Simulation summary

Calculations on C on the O site paired with La on the Al site in corundum (Al2O3) (charge +1, spin 1/2, about C1 symmetry, nucleus: Al with 4 O at 1.75 to 2.14 Å and 1 C at 1.94 Å, 1.94 Å from the atom with the most spin) with PBEsol on HSE06 geometries (remark: this charge is never the stable one; the sign means little, as η is near 1) yield a ²⁷Al quadrupolar coupling constant of -9.57 MHz. With PBEsol on HSE06 geometries, we obtain for S on the N site paired with Sc on the Al site in wurtzite AlN (P63mc, No. 186) (charge 0, spin 1/2, about Cs symmetry, nucleus: Al with 3 N at 1.85 to 1.87 Å and 1 S at 2.19 Å, 3.8 Å from the atom with the most spin) a ²⁷Al quadrupolar coupling constant of 9.52 MHz and a ∫(ρ↑ − ρ↓) dV over the atom's Voronoi cell of 0.024 electrons.